First-principles data

## hexagonal MnFe₃ (space group No. 194), chromium incorporated on the iron sublattice, 1 in 18
r²SCAN results
remark: doubtful
total spin moment ms of the cell: 66.86 μB
max. atomic spin moment ms: 3.756 μB

## A-type La₂O₃, silicon incorporated on the oxygen sublattice (6-fold site), 5.56% Si
PBEsol results
total spin moment ms of the cell: 2 μB